Computed values

| crystal | space group | system | method | result |
|---|---|---|---|---|
| ilmenite-type zinc metasilicate | R-3 | Sb-for-Si substitution (Sb<sub>Si</sub>), 1 of 8 replaced | PBEsol | substitution energy 6.41 eV |
| LaKSSe | R3m | (11-20) slab, thickness t = 8.6 Å | r2SCAN | surface energy 0.66 J/m2 |